Computed values

1. Zn3Mg2STe4 (R3m): PBEsol mh* (harmonic average over directions) 0.260 m_e, polycrystalline shear modulus in the Voigt-Reuss-Hill approximation 20.03 GPa, E_VRH 52.74 GPa, single-crystal elastic constant C11 80.77 GPa, single-crystal elastic constant C12 34.38 GPa
2. Ca3RhGa3Ge2 (P-62m), neutral Ge-on-Ga antisite, 27-atom cell, from the pure elements: r²SCAN energy of formation 0.0 eV
3. RbScGeCl6 (P312), (11-20) surface, 6.7 Å film: r²SCAN calculated Eg (direct) 3.902 eV
4. MgCaS2(001) surface (Cmcm), 8.2 Å thin film: rev-vdW-DF2 calculated Eg (direct) 3.007 eV
5. Zn2CdMg2Se5(11-20) surface (R3m), 4.1 Å thin film: r²SCAN E_vac − E_VBM 6.0 eV
6. Sc6SiS5(010) surface (C2/m), 16.5 Å thin film: r²SCAN DOS within ~0.2 eV of EF 0.491 states/eV per atom
7. Cu2SiTe3 (Cm): PET-MAD-S 1.6 (machine-learned potential) polycrystalline shear modulus in the Voigt-Reuss-Hill approximation 24.11 GPa, E_VRH 63.29 GPa, Poisson's ratio from the Hill-averaged bulk and shear moduli 0.312, polycrystalline P-wave velocity 3.938 km s⁻¹, polycrystalline transverse sound velocity 2.057 km s⁻¹, elastic Debye temperature θD 230.9 K
8. BaCaC2O6 (P21/m), (010) surface, 10.4 Å film: r2SCAN+D3(BJ)-ATM electron affinity (EA) 1.5 eV